First-principles data

| formula | case | theory | remark | electronic reaction energy [eV] | reaction free energy with each gas at 1 bar (200 °C) [eV] | reaction free energy with each gas at 1 bar (300 °C) [eV] | reaction free energy with each gas at 1 bar (400 °C) [eV] |
|---|---|---|---|---|---|---|---|
| the reaction 5 Ti(C6H6)2(g) + 6 Si2Cl6(g) → Ti5Si3(s) + 10 C6H6(g) + 9 SiCl4(g) | - | RPBE//rev-vdW-DF2 | this method missed its lab check, putting depositions too far uphill | -8.96 | -13.77 | -14.74 | -15.68 |
| reaction Ru(PhEt)(chd)(g) + 7 N2H4(g) → Ru(s) + 14 HCN(g) + 16 H2(g) | PhEt: ethylbenzene, chd: 1,3-cyclohexadiene | optB88-vdW//rev-vdW-DF2 | this method missed its lab check, putting depositions too far uphill | 15.37 | -4.00 | -7.11 | -10.26 |
| reaction Ni(EtCp)2(g) + Si2H6(g) → NiSi2(s) + 2 cyclo[C(CHCH3)CHCHCHCH](g) + 4 H2(g) | - | RPBE//rev-vdW-DF2 | this method missed its lab check, putting depositions too far uphill | -0.02 | -2.71 | -3.18 | -3.66 |
| reaction Ir(EtCp)(chd)(g) → Ir(s) + cyclo[C(CHCH3)CHCHCHCH](g) + C6H6(g) + 3/2 H2(g) | chd: 1,3-cyclohexadiene | r2SCAN+rVV10//rev-vdW-DF2 | this method missed its lab check, putting depositions too far uphill | 0.72 | -1.44 | -1.81 | -2.19 |
| reaction MoCp2Cl2(g) + 5/4 (CH3)2NNH2(g) → Mo(s) + 7/4 CpH(g) + 5/4 CH3NCH2(g) + 5/4 HCN(g) + 2 HCl(g) | - | RPBE//rev-vdW-DF2 | this method missed its lab check, putting depositions too far uphill | 2.07 | -1.56 | -2.21 | -2.86 |
| the reaction Co(iPr-amd)2(g) → Co(s) + HiPr-amd(g) + CH3CH(CH3)NCCH2(g) + CH3CN(g) + 1/2 C2H4(g) + H2(g) | HiPr-amd: N,N'-diisopropylacetamidine, iPr-amd: N,N'-diisopropylacetamidinate | rev-vdW-DF2 | this method missed its lab check, putting depositions too far uphill | 2.17 | -1.09 | -1.68 | -2.27 |
| reaction Ni(EtCp)2(g) + 39/5 H2(g) → Ni(s) + 28/5 C2H4(g) + 14/5 CH4(g) | - | rev-vdW-DF2 | this method missed its lab check, putting depositions too far uphill | -1.94 | -1.69 | -1.84 | -1.95 |
| reaction HfBr4(g) + 3/2 (CH3)3CNH2(g) → HfN(s) + CH3C(CH2)CH3(g) + 1/2 CH3C(CH3)NH(g) + 1/4 C2H4(g) + 4 HBr(g) | - | r2SCAN+rVV10//rev-vdW-DF2 | this method missed its lab check, putting depositions too far uphill | 4.64 | 1.92 | 1.47 | 1.03 |